Relaxed structures from a DFT study of CH2CH2OH adsorbed on Rh(111) precovered with 1.9 (Cp) per nm²

They can include metastable forms and reference structures, such as a clean host or a free molecule. Learned potentials proposed many of the starting structures, and made any amorphous part.

A slab (C17H20ORh100), relaxed in rev-vdW-DF2 with the first 50 atoms held:
138
Lattice="13.4753 0 0 -6.7377 11.67 0 0 0 22.5" pbc="T T F"
Rh 0 1.556 6
Rh 2.695 1.556 6
Rh 5.39 1.556 6
Rh 8.085 1.556 6
Rh 10.78 1.556 6
Rh -1.347 3.89 6
Rh 1.348 3.89 6
Rh 4.043 3.89 6
Rh 6.738 3.89 6
Rh 9.433 3.89 6
Rh -2.695 6.224 6
Rh 0 6.224 6
Rh 2.695 6.224 6
Rh 5.39 6.224 6
Rh 8.085 6.224 6
Rh -4.043 8.558 6
Rh -1.347 8.558 6
Rh 1.348 8.558 6
Rh 4.043 8.558 6
Rh 6.738 8.558 6
Rh -5.39 10.892 6
Rh -2.695 10.892 6
Rh 0 10.892 6
Rh 2.695 10.892 6
Rh 5.39 10.892 6
Rh 1.348 0.778 8.2
Rh 4.043 0.778 8.2
Rh 6.738 0.778 8.2
Rh 9.433 0.778 8.2
Rh 12.128 0.778 8.2
Rh 0 3.112 8.2
Rh 2.695 3.112 8.2
Rh 5.39 3.112 8.2
Rh 8.085 3.112 8.2
Rh 10.78 3.112 8.2
Rh -1.347 5.446 8.2
Rh 1.348 5.446 8.2
Rh 4.043 5.446 8.2
Rh 6.738 5.446 8.2
Rh 9.433 5.446 8.2
Rh -2.695 7.78 8.2
Rh 0 7.78 8.2
Rh 2.695 7.78 8.2
Rh 5.39 7.78 8.2
Rh 8.085 7.78 8.2
Rh -4.043 10.114 8.2
Rh -1.347 10.114 8.2
Rh 1.348 10.114 8.2
Rh 4.043 10.114 8.2
Rh 6.738 10.114 8.2
Rh 5.391 4.668 10.343
Rh 0.003 0.017 10.372
Rh 10.772 0.011 10.377
Rh -1.346 2.334 10.373
Rh 1.341 2.331 10.384
Rh 4.051 2.326 10.368
Rh 6.728 2.329 10.378
Rh 9.437 2.322 10.377
Rh -2.684 4.662 10.356
Rh -0.005 4.671 10.381
Rh 2.687 4.675 10.378
Rh 8.094 4.669 10.371
Rh -4.04 7 10.382
Rh -1.336 7.005 10.364
Rh 1.348 7 10.377
Rh 4.029 6.997 10.372
Rh 6.749 6.993 10.362
Rh -5.382 9.335 10.36
Rh -2.695 9.339 10.404
Rh 0.008 9.337 10.39
Rh 2.677 9.332 10.373
Rh 5.382 9.339 10.359
Rh -4.027 11.662 10.368
Rh -1.348 11.668 10.374
Rh 1.337 11.665 10.36
Rh 2.684 1.561 12.503
Rh 8.096 1.569 12.508
Rh 1.376 3.875 12.501
Rh 4.066 3.905 12.511
Rh 6.732 3.91 12.517
Rh 9.413 3.904 12.503
Rh -2.692 6.211 12.509
Rh 5.404 6.219 12.509
Rh -1.365 8.539 12.498
Rh 4.07 8.575 12.505
Rh 6.721 8.559 12.513
Rh -5.399 10.878 12.506
Rh 2.683 10.898 12.516
Rh 5.389 10.859 12.509
Rh -1.361 3.896 12.606
Rh -0.009 6.218 12.611
Rh -4.054 8.553 12.575
Rh 0.011 10.909 12.598
Rh 0.012 1.548 12.701
Rh 10.759 1.545 12.7
Rh 5.396 1.589 12.7
Rh 2.718 6.209 12.695
Rh 8.078 6.216 12.666
Rh 1.354 8.567 12.701
Rh -2.705 10.893 12.694
C -1.371 3.314 14.642
C 0.531 6.476 14.644
C -0.489 11.218 14.638
C 3.922 0.029 14.723
C 6.061 1.014 14.7
C 11.38 1.052 14.727
C 12.858 1.06 14.727
C 4.655 1.31 14.728
C -0.184 2.431 14.7
C 10.93 2.417 14.702
C 1.898 5.911 14.698
C 2.851 6.987 14.724
C 0.699 7.942 14.701
C 2.101 8.259 14.727
C -1.849 10.635 14.693
C 8.125 6.218 14.759
H 8.253 8.772 14.83
O -4.288 8.462 14.853
H -0.034 0.231 15.131
H 10.803 0.216 15.125
H 6.836 1.686 15.073
H 4.225 2.232 15.123
H 0.78 2.771 15.082
H 9.961 2.751 15.076
H 2.106 4.908 15.076
H 8.287 5.175 15.086
H 7.123 6.526 15.109
H -3.269 6.717 15.122
H 3.866 6.907 15.116
H -0.083 8.59 15.093
H 2.523 9.181 15.131
H -2.063 9.633 15.066
H -3.825 11.598 15.127
H -1.387 4.247 15.214
H -0.274 6.011 15.223
H 0.33 10.764 15.209
C 9.196 7.093 15.362
H 9.097 7.162 16.464

A slab (C17H20ORh100), relaxed in rev-vdW-DF2 with the first 50 atoms held:
138
Lattice="13.4753 0 0 -6.7377 11.67 0 0 0 22.5" pbc="T T F"
Rh 0 1.556 6
Rh 2.695 1.556 6
Rh 5.39 1.556 6
Rh 8.085 1.556 6
Rh 10.78 1.556 6
Rh -1.347 3.89 6
Rh 1.348 3.89 6
Rh 4.043 3.89 6
Rh 6.738 3.89 6
Rh 9.433 3.89 6
Rh -2.695 6.224 6
Rh 0 6.224 6
Rh 2.695 6.224 6
Rh 5.39 6.224 6
Rh 8.085 6.224 6
Rh -4.043 8.558 6
Rh -1.347 8.558 6
Rh 1.348 8.558 6
Rh 4.043 8.558 6
Rh 6.738 8.558 6
Rh -5.39 10.892 6
Rh -2.695 10.892 6
Rh 0 10.892 6
Rh 2.695 10.892 6
Rh 5.39 10.892 6
Rh 1.348 0.778 8.2
Rh 4.043 0.778 8.2
Rh 6.738 0.778 8.2
Rh 9.433 0.778 8.2
Rh 12.128 0.778 8.2
Rh 0 3.112 8.2
Rh 2.695 3.112 8.2
Rh 5.39 3.112 8.2
Rh 8.085 3.112 8.2
Rh 10.78 3.112 8.2
Rh -1.347 5.446 8.2
Rh 1.348 5.446 8.2
Rh 4.043 5.446 8.2
Rh 6.738 5.446 8.2
Rh 9.433 5.446 8.2
Rh -2.695 7.78 8.2
Rh 0 7.78 8.2
Rh 2.695 7.78 8.2
Rh 5.39 7.78 8.2
Rh 8.085 7.78 8.2
Rh -4.043 10.114 8.2
Rh -1.347 10.114 8.2
Rh 1.348 10.114 8.2
Rh 4.043 10.114 8.2
Rh 6.738 10.114 8.2
Rh -2.693 4.667 10.341
Rh 5.391 4.668 10.344
Rh 2.702 0 10.374
Rh 5.385 0.002 10.382
Rh 1.346 2.336 10.369
Rh 4.046 2.326 10.371
Rh 6.733 2.323 10.384
Rh 9.444 2.325 10.372
Rh 12.121 2.329 10.373
Rh 0.001 4.678 10.373
Rh 2.698 4.681 10.373
Rh 8.086 4.669 10.366
Rh -4.044 7.005 10.377
Rh -1.336 6.998 10.373
Rh 1.351 7.003 10.373
Rh 4.033 7.006 10.381
Rh 6.748 6.997 10.364
Rh -5.386 9.333 10.359
Rh -2.698 9.341 10.409
Rh 0.009 9.333 10.36
Rh 2.693 9.338 10.383
Rh 5.383 9.344 10.377
Rh 1.356 11.661 10.362
Rh 4.045 11.667 10.375
Rh 6.728 11.66 10.373
Rh 0.026 1.568 12.501
Rh 8.082 1.578 12.5
Rh -1.364 3.899 12.516
Rh 1.349 3.864 12.5
Rh 4.062 3.913 12.508
Rh 6.745 3.902 12.517
Rh 9.442 3.901 12.511
Rh -2.697 6.201 12.508
Rh 5.407 6.212 12.517
Rh 4.072 8.541 12.504
Rh 6.74 8.548 12.514
Rh -1.357 8.554 12.499
Rh -5.406 10.875 12.509
Rh 0.024 10.88 12.508
Rh 2.69 1.566 12.592
Rh -4.039 8.542 12.573
Rh 1.341 8.564 12.606
Rh 2.686 10.899 12.606
Rh 5.418 1.576 12.702
Rh 10.783 1.581 12.701
Rh -0.018 6.209 12.704
Rh 2.714 6.217 12.704
Rh 8.08 6.207 12.668
Rh -2.691 10.876 12.7
Rh 5.403 10.88 12.709
C 3.203 1.304 14.632
C 1.339 7.979 14.642
C 3.181 11.205 14.642
C 12.248 0.009 14.733
C 5.521 0.791 14.727
C 10.109 1 14.7
C 11.516 1.293 14.729
C 4.569 1.868 14.697
C 0.604 5.72 14.73
C 2.081 5.721 14.729
C 0.161 7.088 14.702
C 2.522 7.09 14.701
C 4.539 10.618 14.705
C -1.97 11.188 14.726
C -3.37 11.508 14.695
C 8.146 6.158 14.76
H 8.197 8.658 14.767
O -4.326 8.421 14.866
H 6.529 0.872 15.136
H 9.337 1.677 15.072
H 11.948 2.212 15.127
H 4.774 2.874 15.069
H 0.021 4.889 15.132
H 2.665 4.894 15.135
H 8.336 5.114 15.063
H 7.139 6.437 15.121
H -3.258 6.695 15.114
H -0.805 7.427 15.081
H 3.488 7.423 15.084
H 4.725 9.614 15.09
H -1.564 10.265 15.142
H -4.146 10.843 15.073
H 6.517 11.587 15.142
H 2.384 1.788 15.178
H 1.331 8.913 15.215
H 2.365 10.75 15.214
C 9.202 7.05 15.364
H 9.109 7.107 16.467

A slab (C17H20ORh100), relaxed in rev-vdW-DF2 with the first 50 atoms held:
138
Lattice="13.4753 0 0 -6.7377 11.67 0 0 0 22.5" pbc="T T F"
Rh 0 1.556 6
Rh 2.695 1.556 6
Rh 5.39 1.556 6
Rh 8.085 1.556 6
Rh 10.78 1.556 6
Rh -1.347 3.89 6
Rh 1.348 3.89 6
Rh 4.043 3.89 6
Rh 6.738 3.89 6
Rh 9.433 3.89 6
Rh -2.695 6.224 6
Rh 0 6.224 6
Rh 2.695 6.224 6
Rh 5.39 6.224 6
Rh 8.085 6.224 6
Rh -4.043 8.558 6
Rh -1.347 8.558 6
Rh 1.348 8.558 6
Rh 4.043 8.558 6
Rh 6.738 8.558 6
Rh -5.39 10.892 6
Rh -2.695 10.892 6
Rh 0 10.892 6
Rh 2.695 10.892 6
Rh 5.39 10.892 6
Rh 1.348 0.778 8.2
Rh 4.043 0.778 8.2
Rh 6.738 0.778 8.2
Rh 9.433 0.778 8.2
Rh 12.128 0.778 8.2
Rh 0 3.112 8.2
Rh 2.695 3.112 8.2
Rh 5.39 3.112 8.2
Rh 8.085 3.112 8.2
Rh 10.78 3.112 8.2
Rh -1.347 5.446 8.2
Rh 1.348 5.446 8.2
Rh 4.043 5.446 8.2
Rh 6.738 5.446 8.2
Rh 9.433 5.446 8.2
Rh -2.695 7.78 8.2
Rh 0 7.78 8.2
Rh 2.695 7.78 8.2
Rh 5.39 7.78 8.2
Rh 8.085 7.78 8.2
Rh -4.043 10.114 8.2
Rh -1.347 10.114 8.2
Rh 1.348 10.114 8.2
Rh 4.043 10.114 8.2
Rh 6.738 10.114 8.2
Rh 8.086 0.001 10.341
Rh 0 0.017 10.36
Rh 2.691 0.023 10.373
Rh 5.385 0.012 10.37
Rh 10.778 0.014 10.374
Rh -1.345 2.337 10.377
Rh 1.352 2.337 10.394
Rh 4.043 2.336 10.376
Rh 6.729 2.332 10.375
Rh 9.444 2.332 10.369
Rh -2.674 4.659 10.366
Rh -0.001 4.665 10.397
Rh 2.693 4.668 10.394
Rh 5.38 4.664 10.361
Rh 8.088 4.669 10.376
Rh -1.338 6.992 10.361
Rh 1.348 6.996 10.377
Rh 4.026 6.989 10.375
Rh 6.743 6.989 10.366
Rh 9.432 6.996 10.379
Rh -5.385 9.339 10.361
Rh -2.7 9.335 10.384
Rh 0.012 9.329 10.367
Rh 2.684 9.328 10.371
Rh 5.382 9.335 10.356
Rh 8.085 1.537 12.508
Rh 1.348 3.893 12.496
Rh 6.763 3.907 12.507
Rh 9.414 3.902 12.5
Rh -2.693 6.23 12.504
Rh 5.405 6.226 12.514
Rh -1.363 8.578 12.502
Rh 4.07 8.573 12.505
Rh 6.725 8.562 12.515
Rh -5.41 10.885 12.514
Rh -2.696 10.871 12.503
Rh 0.016 10.901 12.506
Rh 2.679 10.901 12.513
Rh 5.386 10.856 12.51
Rh -0.01 1.529 12.599
Rh 4.067 3.898 12.606
Rh -0.017 6.243 12.61
Rh -4.04 8.567 12.572
Rh 2.695 1.543 12.706
Rh 5.423 1.549 12.688
Rh 10.754 1.531 12.694
Rh -1.358 3.895 12.712
Rh 2.707 6.234 12.708
Rh 8.081 6.225 12.668
Rh 1.341 8.593 12.692
C -0.539 1.78 14.638
C 4.12 3.3 14.641
C 0.475 6.572 14.645
C 3.364 1.045 14.726
C 4.841 1.036 14.72
C 11.573 1.212 14.694
C 10.615 2.282 14.729
C 2.934 2.417 14.702
C 5.292 2.401 14.693
C -0.713 3.248 14.701
C 11.357 3.558 14.733
C 1.838 5.999 14.704
C 2.8 7.067 14.729
C 0.653 8.038 14.697
C 2.057 8.344 14.725
C 8.151 6.253 14.76
O -4.268 8.507 14.834
H 8.277 8.829 14.833
H 2.782 0.216 15.134
H 5.421 0.197 15.106
H 11.377 0.2 15.055
H 9.599 2.194 15.118
H 6.265 2.733 15.06
H 1.979 2.753 15.105
H 0.055 3.908 15.104
H 2.035 5.006 15.108
H 8.322 5.215 15.097
H 7.147 6.556 15.112
H -3.244 6.774 15.123
H 3.811 6.984 15.134
H -0.13 8.708 15.058
H 2.483 9.269 15.114
H 0.262 1.294 15.208
H 4.143 4.235 15.213
H -2.539 4.473 15.152
H -0.34 6.115 15.219
C 9.217 7.143 15.355
H 9.115 7.222 16.456

A slab (C17H20ORh100), relaxed in rev-vdW-DF2 with the first 50 atoms held:
138
Lattice="13.4753 0 0 -6.7377 11.67 0 0 0 22.5" pbc="T T F"
Rh 0 1.556 6
Rh 2.695 1.556 6
Rh 5.39 1.556 6
Rh 8.085 1.556 6
Rh 10.78 1.556 6
Rh -1.347 3.89 6
Rh 1.348 3.89 6
Rh 4.043 3.89 6
Rh 6.738 3.89 6
Rh 9.433 3.89 6
Rh -2.695 6.224 6
Rh 0 6.224 6
Rh 2.695 6.224 6
Rh 5.39 6.224 6
Rh 8.085 6.224 6
Rh -4.043 8.558 6
Rh -1.347 8.558 6
Rh 1.348 8.558 6
Rh 4.043 8.558 6
Rh 6.738 8.558 6
Rh -5.39 10.892 6
Rh -2.695 10.892 6
Rh 0 10.892 6
Rh 2.695 10.892 6
Rh 5.39 10.892 6
Rh 1.348 0.778 8.2
Rh 4.043 0.778 8.2
Rh 6.738 0.778 8.2
Rh 9.433 0.778 8.2
Rh 12.128 0.778 8.2
Rh 0 3.112 8.2
Rh 2.695 3.112 8.2
Rh 5.39 3.112 8.2
Rh 8.085 3.112 8.2
Rh 10.78 3.112 8.2
Rh -1.347 5.446 8.2
Rh 1.348 5.446 8.2
Rh 4.043 5.446 8.2
Rh 6.738 5.446 8.2
Rh 9.433 5.446 8.2
Rh -2.695 7.78 8.2
Rh 0 7.78 8.2
Rh 2.695 7.78 8.2
Rh 5.39 7.78 8.2
Rh 8.085 7.78 8.2
Rh -4.043 10.114 8.2
Rh -1.347 10.114 8.2
Rh 1.348 10.114 8.2
Rh 4.043 10.114 8.2
Rh 6.738 10.114 8.2
Rh -2.693 4.667 10.34
Rh 5.39 4.668 10.344
Rh 2.705 0 10.374
Rh 5.388 0.001 10.383
Rh 1.347 2.338 10.366
Rh 4.046 2.326 10.371
Rh 6.734 2.322 10.386
Rh 9.441 2.324 10.37
Rh 12.119 2.329 10.375
Rh 0.001 4.678 10.373
Rh 2.697 4.681 10.373
Rh 8.086 4.669 10.366
Rh -4.045 7.005 10.378
Rh -1.337 6.999 10.371
Rh 1.35 7.003 10.374
Rh 4.032 7.005 10.382
Rh 6.747 6.997 10.365
Rh -5.386 9.333 10.359
Rh -2.699 9.343 10.41
Rh 0.009 9.333 10.361
Rh 2.688 9.342 10.393
Rh 5.38 9.338 10.364
Rh 1.362 11.656 10.374
Rh 4.041 11.668 10.375
Rh 6.733 11.664 10.363
Rh 0.025 1.571 12.502
Rh 8.08 1.577 12.5
Rh -1.366 3.898 12.517
Rh 1.348 3.866 12.5
Rh 4.063 3.915 12.508
Rh 6.745 3.902 12.516
Rh 9.442 3.902 12.509
Rh -2.7 6.201 12.508
Rh 5.405 6.215 12.517
Rh 4.071 8.541 12.502
Rh -1.36 8.554 12.501
Rh 6.733 8.554 12.514
Rh -5.413 10.882 12.512
Rh 0.018 10.875 12.508
Rh 2.685 1.566 12.587
Rh -4.042 8.545 12.573
Rh 1.335 8.556 12.607
Rh 5.416 10.892 12.599
Rh 5.413 1.579 12.701
Rh 10.792 1.582 12.703
Rh -0.024 6.209 12.702
Rh 2.71 6.213 12.706
Rh 8.078 6.208 12.665
Rh -2.691 10.879 12.704
Rh 2.7 10.89 12.706
C 3.177 1.307 14.629
C 1.337 7.967 14.644
C 4.969 11.231 14.637
C 5.499 0.822 14.729
C 11.483 1.022 14.699
C 10.069 1.28 14.739
C 4.535 1.887 14.692
C 0.577 5.714 14.728
C 2.055 5.7 14.728
C 0.15 7.087 14.702
C 2.511 7.063 14.704
C 3.63 10.615 14.695
C -1.976 11.21 14.731
C -3.38 11.513 14.696
C 2.632 11.648 14.739
C 8.139 6.162 14.758
H 8.197 8.664 14.771
O -4.327 8.422 14.864
H 12.242 1.714 15.068
H 9.615 2.189 15.135
H 4.729 2.897 15.057
H -0.015 4.889 15.126
H 2.63 4.865 15.131
H 8.324 5.117 15.064
H 7.134 6.445 15.117
H -3.262 6.694 15.113
H -0.814 7.436 15.077
H 3.482 7.376 15.092
H 3.481 9.605 15.075
H -4.15 10.842 15.075
H 6.499 0.926 15.153
H 2.35 1.782 15.168
H 1.334 8.901 15.218
H -1.561 10.293 15.152
H 5.801 10.782 15.192
H 1.637 11.519 15.167
C 9.198 7.051 15.362
H 9.105 7.109 16.465
